First-principles data

r2SCAN+rVV10 predicts that FeCo6 [C2/m] has a largest atomic moment of 2.95 μB, a magnetisation of 2.17 T, a size of the spin polarisation at Fermi level of 69 % and a lead of parallel spins over the best other order of 176 meV per magnetic atom.
r2SCAN gives Y2Mo2Si2C [C2/m] a ratio of the second-greatest to the greatest of the three principal plasma energies of 1, a share of sunlight that a flat surface absorbs of 48 %, a transmittance of daylight through a film 10 nm thick of 23 %, a plasmonic quality −ε1/ε2 at 633 nm of 0.00, a reflectance at 633 nm of 50 % and a contrast of the reflectance between polarisations at 633 nm of 11 points.
HSE06 gives NdMoO4Br [P-1] a volume of 19.2 Å³/atom.
r2SCAN gives MgTi3Co4 [Im-3m] a shear modulus of 91 GPa and a Young's modulus of 226 GPa.
r2SCAN gives ScAlCO [P63mc] a mean linear thermal expansion at 300 K in the full quasi-harmonic approximation by r2SCAN of 6.5 10⁻⁶/K and a share of the positive part of the expansion at 300 K that modes with a negative Grüneisen parameter cancel, by r2SCAN of 0.00 %.
r2SCAN gives NaCr2Te4 [P2/m] a formation energy of -0.60 eV/atom.
HSE06 predicts that ZnInON [Pmc21] has a theoretical least direct gap of 1.12 eV.
r2SCAN predicts that Ti3SnO8 [P2] has a lattice thermal conductivity in its best direction at 300 K by the Boltzmann equation in r2SCAN of 9.57 W/(m K).
r2SCAN predicts that powellite (CaMoO4) (no spin) has a density of 4.27 g/cm³ and a cohesive energy of 5.93 eV/atom. Measurements on CaMoO4 (powellite, I41/a) find a density of 4.23 g/cm³.
isotropic Eliashberg theory in PBEsol predicts that ZnTi3N2 [P63/mmc] has a superconducting temperature by isotropic Eliashberg theory of 0.1 K.
B3LYP gives CuAlSeS [I212121] a theoretical least direct gap of 2.87 eV, a theoretical band gap with spin-orbit coupling of 2.85 eV, a density of 3.97 g/cm³ and an energy above competing phases of 10 meV/atom.
HSE06, on the structure from r2SCAN+U, of the electrons alone, at long wavelengths gives ZnV2O4 [I41/a] a birefringence of 0.056 and a refractive index of 2.133.